Computed values

Formula, Symmetry, measured, Functional, Remark, ρ_calc [g/cm^3]
Ba3FeNb2O9, C2/m, -, r2SCAN+U, -, 6.37
Ag3Sn, Fm-3m, "Ag3Sn (Cu3Ti type (oP8), Pmmn): density 9.93 g/cm³", r²SCAN, elastically unstable, 9.67
Ca3CoGa3Ge2, P-62m, -, r²SCAN, -, 4.95
YPt2GeSi, P4/nmm, -, r²SCAN, -, 10.8
ZnGaF5, Immm, -, r²SCAN, -, 4.40
lithium trivanadate, P21/m, -, r²SCAN, -, 3.55
SrNi2Sn2, C2/m, -, r²SCAN, elastically unstable, 6.83
PdInGa5, P4/mmm, -, r²SCAN, elastically unstable, 7.09
TiTaO4, Cmm2, -, r2SCAN+U, -, 7.09
spinel Yb2CdSe4, -, density 6.6 g/cm³ (spinel), r2SCAN+rVV10, -, 6.64
RbYbF3, Pm-3m, -, r²SCAN, -, 5.59
Ba2NiRh, R3m, -, r2SCAN+rVV10, elastically unstable, 5.49